Simulation summary

formula	symmetry	system	functional	remark	⁶⁹Ga isotropic hyperfine coupling [MHz]	⁶⁹Ga anisotropic hyperfine parameter b (A∥ = a + 2b) [MHz]
beta-Ga<sub>2</sub>O<sub>3</sub>	-	pair made of a Ga vacancy and a H interstitial (V<sub>Ga</sub>–H<sub>i</sub>), charge -1, spin 1/2, on the Ga site with 4 O at a mean 1.84 Å, about Cs symmetry, nucleus: Ga with 6 O at 1.95 to 2.05 Å, part of the defect, 3.66 Å from the atom with the most spin	DD-PBE0 on HSE06 geometries	the isotropic part lacks core polarization	-1.60	0.39
wurtzite GaN	P6<sub>3</sub>mc, hexagonal	pair made of a Ga vacancy and a N vacancy (V<sub>Ga</sub>–V<sub>N</sub>), charge -1, spin 1/2, about C1 symmetry, nucleus: Ga with 4 N at 1.85 to 1.98 Å, 3.87 Å from the atom with the most spin	DD-PBE0 on HSE06 geometries	the isotropic part lacks core polarization	-8.59	0.28